Simulation summary

HSE06 gives orthorhombic manganese niobate in No. 60 (on the r2SCAN+D4 structure) (remark: on the structure from r²SCAN+D4, of the electrons alone, at long wavelengths) a refractive index n of 2.23 and a birefringence Δn of 0.105.
PBE+D3 gives orthorhombic Y211 in No. 62 (remark: of the electrons alone, at long wavelengths) a refractive index n of 2.51 and a birefringence Δn of 0.469.
r²SCAN+U with independent particles and HSE06's gap, at long wavelengths predicts that orthorhombic magnesium ferrite in No. 74 (on the r2SCAN+U structure) has a refractive index n of 2.11 and a birefringence Δn of 0.0482. When MgFe2O4 (magnesioferrite, Fd-3m) is measured, the refractive index is 2.39 (at 589 nm).
PBEsol+U predicts that spinel cadmium chromium sulfide in No. 227 (remark: of the electrons alone, at long wavelengths, on the crystal relaxed again in that, with a U of 2.8 eV on Cr) has a refractive index n of 3.06 and a birefringence Δn of 0.000. When it is measured, the refractive index is 2.84 (polycrystal, at 10000 nm, hot-pressed).
PBE+D3 predicts that orthorhombic bismuth zinc oxyborate in No. 32 (remark: of the electrons alone, at long wavelengths) has a refractive index n of 2.16 and a birefringence Δn of 0.0765.
HSEsol gives rhombohedral praseodymium aluminate (remark: of the electrons alone, at long wavelengths) a refractive index n of 2.04 and a birefringence Δn of 0.0204.
r²SCAN+D3 gives ferroelectric lithium niobate in No. 161 (remark: of the electrons alone, at long wavelengths) a refractive index n of 2.22 and a birefringence Δn of 0.0525. Measurements on it find a refractive index of 2.2 (at 1060 nm, 298 K) and a size of the birefringence of 0.09 (single crystal, at 589 nm).
revPBE predicts that monoclinic samarium niobate (remark: of the electrons alone, at long wavelengths) has a refractive index n of 2.14 and a birefringence Δn of 0.0735.
PBE0 predicts that celestine (SrSO4) in Pnma (remark: of the electrons alone, at long wavelengths) has a refractive index n of 1.61 and a birefringence Δn of 0.00907. Measurements on it find a refractive index of 1.63 (celestite, at 589 nm) and a size of the birefringence of 0.009 (celestite, single crystal, at 589 nm).
revPBE+D3 predicts that wurtzite CdS in P63mc (remark: of the electrons alone, at long wavelengths) has a refractive index n of 2.41 and a birefringence Δn of 0.0196. In the lab, it shows a refractive index of 2.6 (at 500 nm, 298 K) and a size of the birefringence of 0.017 (single crystal, at 1400 nm).
revPBE gives marshite (copper(I) iodide) (remark: of the electrons alone, at long wavelengths) a refractive index n of 2.47 and a birefringence Δn of 0.000. Experiment gives it a refractive index of 2.346 (cubic, at 589 nm).
RPBE gives monoclinic barium azide in No. 11 (remark: of the electrons alone, at long wavelengths) a refractive index n of 1.68 and a birefringence Δn of 0.305.